DFT results

otherwise adsorbate-free Si(001)(2×1), loss peak (mostly the Si-H stretch of SiH bonded to three Si) in the infrared difference spectrum (after less before, reacting groups only, field normal to the surface, 20 cm-1 line width) of the step H* + H* → H2(g) (at neighbouring atoms of two dimers in one row (Si-H and Ge-H)), 2.4 nm² surface cell / r2SCAN+rVV10 (remark: the product may have lower forms) / harmonic frequency 2164 1/cm